Formula & Space group & Functional & ΔH$_f$ [eV per atom] \\
\hline
Li$_4$NiPtSe$_4$ & Cm, no. 8 & PBEsol & -0.80 \\